Simulation summary

Calculations on the reaction in which H₂O₂ oxidizes the Si-Si bond of the silicon model cluster Si(SiH₃)F₂-SiH₃ in water (3 further explicit waters, etchant at 1 mol/L, multistep oxidation) with r2SCAN-D4/SMD//B3LYP-D4 (remark: this method missed its lab check) yield a reactant-complex free energy at 25 °C, referenced to the free reactants of 22.2 kJ/mol, a G(TS1) − G(separated reactants) for Si–O bond formation with H transfer at 25 °C of 25.6 kJ/mol, a Gibbs free energy of the intermediate (adduct) relative to the separated reactants at 25 °C of 26.1 kJ/mol, a Gibbs free energy change from the separate reactants to transition state 2 (Si–O bond formation, Si–Si and O–O bond rupture, H transfer) at 25 °C of 22.5 kJ/mol and a relative Gibbs energy of the post-reaction complex (25 °C, separated reactants as zero) of -517.9 kJ/mol.
Calculations on an extra Ru atom in hydrogenated amorphous carbon (a-C:H) with 36% H (Fermi level at mid-gap) with r²SCAN (remark: not checked against measurements; the glass is a bond-switching model) yield a most stable charge state of 0.00 e.